Crystal & Case & Method & Remark & Shortest Ru-Ru bond distance [Å] & Upper end of the Ru–Ru bond-length range [Å] & d(Ru–Cl_ads) [Å] \\
\hline
(0001) face of ruthenium with 25% of its hcp hollows filled by oxygen in a 2×2 superstructure & surface Ru atom (bonded to 9 Ru, and to Cl of the adsorbate; 1.2 Å below the adsorbate-free surface's top heavy atom) beside intact adsorbed SiCl4, adsorbed at a surface density of 0.99 × 10¹⁴ per cm² & r²SCAN+rVV10 & at best metastable, as a reacted form is lower & 2.58 & 2.72 & 2.61 \\